B3LYP-D4/C-PCM run on first intermediate in the aqueous oxidation of the Si-Si bond of Si(OH)3-SiH2CH3 (a cluster model of carbon-doped silicon) by peracetic acid, 3 further explicit waters, etchant at 1 mol/L, multistep oxidation; at this point: adduct finished: Si-Si bond distance (bond to the leaving group) = 2.376 angstrom
HSE06 run on monoclinic ZrO2 in P21/c, As on O's site, on the O site with 3 Zr neighbours at a mean 2.09 Å, net spin 0 μB at charge +5 and 1 μB at charge +4, in a metastable form at charge +4 (remark: it has rearranged away from the named sites; one charge is never the lowest (negative U); such values missed their lab check) finished: E(q = +5, R_eq of q = +4) − E(q = +5, R_eq of q = +5) = 1.08 eV, mean number of phonons emitted (Huang–Rhys factor) on relaxing in charge state +5 from the charge +4 geometry = 27, ħω_eff, charge state q = +5, along the +5/+4 configuration coordinate = 34 meV, E(q = +4, R_eq of q = +5) − E(q = +4, R_eq of q = +4) = 0.94 eV, mean number of phonons emitted (Huang–Rhys factor) on relaxing in charge state +4 from the charge +5 geometry = 26, ħω_eff, charge state q = +4, along the +5/+4 configuration coordinate = 29 meV
optB86b-vdW on r²SCAN geometries run on pentatitanium trisilicide (Ti₅Si₃) in P6₃/mcm, rhodium atom occupying a silicon lattice site, chemical potentials bounded by the elemental phases or spontaneous vacancy formation, competing compounds not considered (remark: not checked against measurements) finished: solution energy of Rh under Ti-rich conditions, relative to bulk Rh = -0.89 eV, solution energy of Rh under Si-rich conditions, relative to bulk Rh = 1.17 eV
r2SCAN run on a-InZnO (In:Zn = 1:3), Zn atom (bonded to 4 O; 3.04 Å from the defect) at an O vacancy holding one H (charge -1; as H on metal; the missing O was bonded to 2 In and 2 Zn; nearest metals Zn at 2.1 Å, In at 2.2 Å, In at 2.3 Å, Zn at 2.8 Å and Zn at 3.0 Å) (remark: such values missed their lab check; a learned potential made the glass; it may ionize in a larger cell; metals trap two of the electrons, and in HSE06 such forms are almost never as stable as charge +1) finished: electric quadrupole interaction constant C_Q(⁶⁷Zn) = 22.3 MHz, quadrupole asymmetry parameter η = 0.08
DD-r²SCAN run on IGZO (InGaZnO₄) in P2/m, defect pair of interstitial oxygen and interstitial oxygen, cation-ordered cell, M = 0 μB at charge +2, M = 1 μB at charge +1, metastable structure in charge state +2 (remark: a lower electronic state was found; one charge is never the lowest (negative U); the pair isn't bound at some charges; one vibration describes it poorly; such barriers missed their lab check, and real ones can be far lower) finished: classical thermal barrier for hole capture from the 1D configuration-coordinate model, starting charge state +1 = 0.40 eV
RPBE//r²SCAN+rVV10 run on surface-hydroxylated m-HfO₂(-111), θ(terminal OH) = 2.3 nm⁻², θ(bridging OH) = 2.3 nm⁻², etch step HCl(g) → Cl (on 1 Hf) + H (on 1 O), with the surface's H-O formed, and O-H parted (HCl splitting its H-Cl bond, starting over Hf and O), A = 1.31 nm² per surface cell (remark: not checked against measurements) finished: adsorption energy of the unreacted molecule (negative = exothermic) = 0.01 eV, reaction energy relative to the separated reactants = -0.93 eV
r²SCAN+rVV10 run on individual Pd atom on the (211) surface of Mo (remark: this method missed its lab check on barriers; the program warned about an electronic state; the slab's magnetism may be an artefact) finished: E_a for exchange with a surface atom = 1.706 eV
optB88-vdW//rev-vdW-DF2 run on the reaction SiH3CH3* → SiH2CH3* + H* on Si-terminated PtSi(011) (axes b < a < c) precovered with 17.7 Pt per nm², 1.58 nm² cell (remark: not checked against measurements; an adsorbed state may be short-lived; it may split as it lands) finished: energy of reaction with all species adsorbed separately = -0.95 eV
LAK on r²SCAN geometries run on a-InZnO (In:Zn = 5:1), 60 In atoms, pristine, quenched model 6 (remark: such values missed their lab check, which had only other elements; a learned potential made the glass) finished: mean absolute C_Q(¹¹⁵In) (all sites) = 207 MHz, average magnitude of C_Q(¹¹⁵In) for the 29 In atoms bonded to 5 O = 209 MHz, average magnitude of C_Q(¹¹⁵In) for the 29 In atoms bonded to 6 O = 202 MHz
PBEsol on HSE06 geometries run on wurtzite gallium nitride in P6₃mc, defect pair of a fluorine atom occupying a nitrogen lattice site and a fluorine atom occupying a nitrogen lattice site, charge +1, spin 1/2, about C1 symmetry, nucleus: Ga with 3 N at 1.95 to 1.99 Å, with the most spin (remark: this charge is never the stable one) finished: ⁶⁹Ga quadrupolar coupling constant C_Q = 24.8 MHz, site spin magnetisation (Voronoi-cell integration) = 0.193 electrons
r²SCAN on HSE06 geometries run on c-indium oxide, defect pair of fluorine in an interstitial position and a magnesium atom occupying an indium lattice site, charge -1, spin 1/2, on the In site with 6 O at a mean 2.18 Å, about C1 symmetry, nucleus: In with 6 O at 2.15 to 2.28 Å and 1 F at 2.16 Å, 2.18 Å from the atom with the most spin (remark: a lower, rearranged state exists; the isotropic part lacks core polarization) finished: A_iso(¹¹⁵In) = -84.0 MHz, axial hyperfine parameter b for indium-115 (with A∥ = a + 2b) = -1.65 MHz
rev-vdW-DF2 run on SiH₃N(CH₃)₂ adsorbed on Co/Si-terminated CoSi(100) precovered with 3.2 Me-amd per nm², 1.56 nm² cell, Me-amd: N,N'-dimethylacetamidinate (remark: this method missed its lab check on clean surfaces; it may split as it lands; the layer has a lower arrangement that the search missed) finished: adsorbate binding energy (negative = attractive) = -0.50 eV